First-principles data

Ba3GeS3O2 [Cmm2] by DFT-PBEsol → mean electronic relative permittivity 4.698, long-wavelength refractive index (mean over directions) 2.167
Na₆OSe₂ [No. 164], at the lattice parameters of Na₆OTe₂ by PBEsol+D3(BJ) (remark: doubtful) → mean electronic relative permittivity 4.865, long-wavelength refractive index (mean over directions) 2.206
Cs₃Ag₂Cl₂Br₃ [No. 139], uniaxially strained by -1% along [110] by DFT-PBEsol → mean electronic relative permittivity 3.243, long-wavelength refractive index (mean over directions) 1.801
CdBeSSe [Pmn21] by r2SCAN+D3(BJ) → mean electronic relative permittivity 5.625, long-wavelength refractive index (mean over directions) 2.372
AgAl₃Sb₂Te₂ [No. 115] by DFT-PBEsol (remark: doubtful) → mean electronic relative permittivity 10.83, mean lattice thermal conductivity at 300 K 4.366 W/(m K), lattice thermal conductivity across the c axis at 300 K 5.464 W/(m K), lattice thermal conductivity along the c axis at 300 K 2.171 W/(m K), mean lattice thermal conductivity at 300 K with a single isotope of each element 4.415 W/(m K), long-wavelength refractive index (mean over directions) 3.291
ordered Mg₀.₁₂₅Zn₀.₈₇₅O [No. 156], -1.5% equibiaxial strain in (0001) by r2SCAN+D3(BJ) → mean electronic relative permittivity 4.049, long-wavelength refractive index (mean over directions) 2.012
MgZnGe2O6 [C2/c] by DFT-PBEsol → mean electronic relative permittivity 3.791, long-wavelength refractive index (mean over directions) 1.947
chalcopyrite AgAlSe2 [I-42d], at 2 GPa by DFT-PBEsol (remark: doubtful) → mean electronic relative permittivity 7.373, long-wavelength refractive index (mean over directions) 2.715; vs experimental value: AgAlSe2 (chalcopyrite, I-42d) at ambient pressure: refractive index 2.47